vdW-DF2 predicts that Ga4BN4Sb (space group R3m) has a density of states within about 0.2 eV of the Fermi energy of 0.082 states/eV per atom. LDA gives tetragonal SrNbAsO2 (space group P4/mmm) a density of states within about 0.2 eV of the Fermi energy of 0.122 states/eV per atom. WC gives monoclinic WGaP (space group C2) (under biaxial strain of +3% in the (001) plane) a calculated band gap E_g of 0.0 eV. PBEsol gives Ba2BiTaO6 (space group R-3) (at 4 GPa) a median photon energy hν for optical transitions of 6.616 eV. SevenNet-0 (machine-learned potential) predicts that cubic Bi4SiSe8 (space group F-43m) has an atomic volume of 31 Å3/atom. r2SCAN predicts that Ta4ZrFe5 (space group P4/mmm) (at 6 GPa) has a magnetization M of 0.4 Bohr magnetons per atom. HSE06 predicts that monoclinic La2ZnPtO6 (space group C2/m) has a calculated band gap E_g of 3.4 eV. PBEsol gives cubic La6Al2NO (space group Fm-3m) (under biaxial strain of -2% in the (110) plane) an atomic volume of 24 Å3/atom. r2SCAN gives cubic Cs2TlAlCl6 (space group Fm-3m) (with the lattice vectors of Cs2TlRhCl6) an average distance from each atom to its closest neighbor of 2.686 Å and a mean distance between the aluminum site and the 6 closest atoms of 2.325 Å. PBEsol gives monoclinic Cd3MgS2Te2 (space group Pm) an atomic volume of 29 Å3/atom. PET-OMat-S (machine-learned potential) gives tetragonal Ge3SnSe2Te2 (space group P4mm) (+1.6% axial strain in the [110] direction) an atomic volume of 27 Å3/atom. PBEsol predicts that NaGeP (space group R3m) has a CBM effective mass of 0.27 mₑ. r2SCAN gives rhombohedral Zn2Mg3S4Se (space group R3m) a formation energy per atom of -1.3 eV/atom. r2SCAN gives rhombohedral Ti3CrSi4 (space group R-3m) a density of states within about 0.2 eV of the Fermi energy of 0.511 states/eV per atom. r2SCAN0 predicts that orthorhombic ordered MgSe0.125Te0.875 (space group Pmm2) (+1.5% axial strain in the [010] direction) has a calculated band gap E_g of 4.0 eV. SOGGA11-X predicts that Cs2CaPb2Te4 (space group C2/m) has a calculated band gap E_g of 2.7 eV. MS1 gives tetragonal Ti2MoPd (space group P4/mmm) a formation energy per atom of -0.5 eV/atom. HSE06 predicts that tetragonal RuFe3Zn4 (space group P4/mmm) (remark: doubtful: the cell isn't fully relaxed) has a density of states within about 0.2 eV of the Fermi energy of 0.333 states/eV per atom, a spin polarisation of the electronic states near the Fermi level of -31.04 % and a largest local magnetic moment (spin contribution) of 3.271 Bohr magnetons. HSE06 gives cubic IrSb (space group F-43m) a calculated band gap E_g of 0.0 eV. vdW-DF-C09 predicts that monoclinic WTiSn2Se8 (space group C2/m) (under biaxial strain of -0.5% in the (001) plane) (remark: doubtful: the average over energy may be far from the value at the Fermi level itself, and can even change the other way) has a density of states within about 0.4 eV of the Fermi energy of 0.510 states/eV per atom. PBEsol gives monoclinic Au3InSbBi (space group P21/m) a calculated band gap E_g of 0.0 eV. HSE06 predicts that monoclinic Ag2ZnSiO4 (space group Pc) (under biaxial strain of +1.6% in the (001) plane) has a calculated E_g^dir of 2.274 eV. PET-MAD-S 1.6 (machine-learned potential) gives orthorhombic B5N3PAs (space group Imm2) a Voigt–Reuss–Hill shear modulus of 184.7 GPa, a Hill Young's modulus E_H of 442.6 GPa, a Poisson's ratio (Hill) of 0.198, a calculated Vickers hardness (empirical relation) of 27.88 GPa, an isotropic aggregate V_P of 11.00 km s⁻¹ and a transverse sound velocity v_t of the polycrystalline aggregate of 6.746 km s⁻¹. HSE12s predicts that trigonal La2SiBr2 (space group P-3m1) has a calculated E_g^dir of 0.621 eV. PET-OMAD-S (machine-learned potential) predicts that ScHfGa4 (space group F-43m) has an atomic volume of 17 Å3/atom. HSE06 gives orthorhombic GaAl3P2As2 (space group Cmm2) a cell parameter a of 7.878 Å, a unit-cell parameter b of 7.879 Å, a cell parameter along the c axis of 5.573 Å, a density of 3.480 g/cm³ and an average distance from each atom to its closest neighbor of 2.398 Å. HSE06+BSE gives CaTiGe2O7 (space group C2) (-1% biaxial strain in the (001) plane) a binding energy of the first direct exciton of 1.183 eV, a photon energy of the first optically allowed exciton resonance of 4.002 eV and a n_BSE(589 nm) of 2.098. r2SCAN predicts that trigonal Ga5AlN3As3 (space group P3m1) (under biaxial strain of +1.2% in the (0001) plane) has an atomic volume of 17 Å3/atom. PET-OMat-S (machine-learned potential) gives VMo2 (space group P21/m) a B_0 of 229 GPa. GW (G0W0 from HSE06) gives monoclinic MgIn2Se2Te2 (space group C2) (under biaxial strain of -1.2% in the (001) plane) a calculated E_g^dir of 2.304 eV. r2SCAN predicts that tetragonal PtNi2CuRu4 (space group P4mm) has a density of states within about 0.2 eV of the Fermi energy of 1.146 states/eV per atom, a Voigt–Reuss–Hill shear modulus of 116.1 GPa, a Hill Young's modulus E_H of 304.8 GPa, an elastic stiffness constant C11 of 408.8 GPa, an elastic stiffness constant C12 of 208.7 GPa and an elastic stiffness constant C13 of 226.3 GPa. WC gives ilmenite CdSnO3 (space group R-3) an atomic volume of 13 Å3/atom.